r²SCAN gives SrPtO3 (space group Cmcm) a magnetization M of 0.0 μB per atom.

r²SCAN gives As2 Au3 Rb3 (space group R-3m, #166) a magnetization M of 0.0 μB per atom.

GGA-PBE predicts that Cs2 Sb1 Ta1 Te2 (space group Cmcm, #63) has a magnetization M of 0.0 μB per atom.

r²SCAN predicts that CaMn6Ga4Sn2 (space group Amm2) has a magnetization M of 0.0 μB per atom.

r²SCAN predicts that Fe3 Mn1 Ta2 (space group P6<sub>3</sub>/mmc, #194) has a magnetization M of 0.3 μB per atom.

r²SCAN gives Li3 S4 Ta1 (space group P-43m, #215) a magnetization M of 0.0 μB per atom.

r2SCAN+U predicts that beta-B2O3 (space group Cmc21) has a magnetization M of 0.0 μB per atom.

r2SCAN+rVV10 gives Br3 Hg1 Li1 (space group Pnma, #62) a magnetization M of 0.0 μB per atom.

r²SCAN predicts that Cr1 N2 Na1 (space group I-42d, #122) has a magnetization M of 0.2 μB per atom.

GGA-PBE gives Cu1 Li1 Na2 S2 (space group Ibam, #72) a magnetization M of 0.0 μB per atom.

r2SCAN+U gives LiWF6 (space group P-1) (remark: the magnetic order is undecided) a magnetization M of 0.1 μB per atom.

r²SCAN predicts that NaTl-type LiZn (space group Fd-3m, #227) has a magnetization M of 0.0 μB per atom.

r2SCANh predicts that YCuSe2 (space group P3m1) has a magnetization M of 0.0 μB per atom.

r2SCAN+U predicts that Cd1 F4 V1 (space group Cmmm, #65) (remark: the magnetic order is undecided) has a magnetization M of 0.5 μB per atom.

r2SCAN+rVV10 gives Cs1 K2 P1 (space group Fm-3m, #225) a magnetization M of 0.0 μB per atom.

r²SCAN gives Tl2CuNiCl6 (space group P4/mmm) a magnetization M of 0.0 μB per atom.

r2SCAN+rVV10 gives Mn6Ni16Si7 (space group Fm-3m) (remark: the magnetic order is undecided) a magnetization M of 0.9 μB per atom.

GGA-PBE gives LiMgPdGe (space group F-43m) a magnetization M of 0.0 μB per atom.

r²SCAN gives H1 O6 V3 (space group Cm, #8) a magnetization M of 0.4 μB per atom.

r2SCAN+rVV10 predicts that Br8 Hf1 Th1 (space group C2, #5) has a magnetization M of 0.0 μB per atom.

r²SCAN predicts that Sr2Ru3O10 (space group C2/m) has a magnetization M of 0.0 μB per atom.

r²SCAN predicts that Ni3SiH (space group P4/mbm) has a magnetization M of 0.0 μB per atom.

GGA-PBE gives CaFe2O4 (space group Cc) a magnetization M of 0.0 μB per atom.

GGA-PBE predicts that Ca3MgCo2Ni6 (space group Pm) has a magnetization M of 0.4 μB per atom.

r2SCAN+rVV10 gives Rb3 Si1 Te4 (space group Cmcm, #63) a magnetization M of 0.1 μB per atom.

HSEsol gives Rb2 Se3 Zr1 (space group C2/c, #15) a magnetization M of 0.0 μB per atom.

r²SCAN gives KLuHgTe3 (space group R3m) a magnetization M of 0.0 μB per atom.

r2SCAN+rVV10 predicts that Cs<sub>3</sub>PuO<sub>4</sub>(OH)<sub>2</sub>·3H<sub>2</sub>O (space group C2/c, #15) (remark: the magnetic order is undecided) has a magnetization M of 0.0 μB per atom.

r²SCAN predicts that Cl3 Cs1 Cu1 (space group Pbcn, #60) has a magnetization M of 0.0 μB per atom.

GGA-PBE gives Ba2Cd (space group I4/mmm) a magnetization M of 0.0 μB per atom.

r²SCAN predicts that Cu1 Fe1 La2 O6 (space group R-3, #148) has a magnetization M of 0.3 μB per atom.

GGA-PBE gives B2 Nb3 Ru5 (space group P4/mbm, #127) a magnetization M of 0.0 μB per atom.